Computed values

* SnGe3O8 (Cmmm, No. 65): PBEsol hole mass (harmonic mean over directions) 1.408 m_e
* Zn2HgTe3 (I-4m2, No. 119): revPBE hole mass (harmonic mean over directions) 0.123 m_e
* Ga3P2As (Cc), -1% biaxial strain in the (001) plane: LDA hole mass (harmonic mean over directions) 0.161 m_e
* WMoS2Se2 (Cm, No. 8), under biaxial strain of +1.5% in the (100) plane, other dimensions fixed: r2SCAN+rVV10 hole mass (harmonic mean over directions) 0.730 m_e
* Ga3AlB2N6 (Cm, No. 8): r²SCAN hole mass (harmonic mean over directions) 0.667 m_e
* AlB5N6 (P-62m, No. 189), [1-100] axis strained uniaxially by +3%: r²SCAN (remark: doubtful) hole mass (harmonic mean over directions) 1.165 m_e
* Zn4Se2STe (Pm, No. 6), under biaxial strain of -1.5% in the (010) plane: PBE hole mass (harmonic mean over directions) 0.259 m_e
* HfSnS4 (P3m1, No. 156), sheared by +1.5% between the [1-100] and [11-20] axes: rev-vdW-DF2 hole mass (harmonic mean over directions) 0.847 m_e, energy relative to the unstrained cell 0.812 meV/atom, shear stress 0.774 GPa
* Ge5SiN8 (I-4, No. 82), under biaxial strain of -1% in the (001) plane: PBEsol (remark: doubtful) hole mass (harmonic mean over directions) 1.412 m_e
* arsenopyrite (iron arsenic sulfide), under biaxial strain of -1% in the (100) plane: LDA (remark: doubtful) hole mass (harmonic mean over directions) 0.889 m_e
* α-lithium metaborate, [001] axis strained by -2.25%, remaining dimensions unchanged: revTPSS hole mass (harmonic mean over directions) 2.041 m_e, energy relative to the unstrained cell 2.560 meV/atom, uniaxial stress, positive in tension -1.380 GPa
* InGa5N6 (R3, No. 146), under biaxial strain of +1.6% in the (11-20) plane: GLLB-SC hole mass (harmonic mean over directions) 0.392 m_e